First-principles data

1. Zr₂Ni₃AgAl₂ (No. 156): r2SCAN interband ε2 (3 eV) 17, interband ε2 (5 eV) 8.9
2. Ti₂AsN (No. 160): r2SCAN resistivity times mean free path along worst axis 44.4 ×10⁻¹⁶ Ω m²
3. La₄Bi₂SbN₂ (No. 12): r2SCAN+rVV10 elastic constant (C46) 5.8 GPa
4. MgScTiS4 (Imma): r2SCAN theoretical band gap 0.00 eV